{"compound": "body-centered tetragonal In", "system": "neutral single vacancy, 27-atom supercell, elemental reference states", "method": "AM05", "remark": "doubtful: it includes the strain energy of another functional's geometry", "defect formation energy [eV]": 0.63, "observed": "In (I4/mmm): vacancy formation energy = 0.55 eV (positron angular correlation)"}
{"compound": "ordered PbS0.5Se0.5", "space_group": "R-3m, #166", "system": "neutral S-site vacancy, 28-atom supercell, elemental reference states", "method": "PET-OMat-S (machine-learned potential)", "defect formation energy [eV]": 2.10}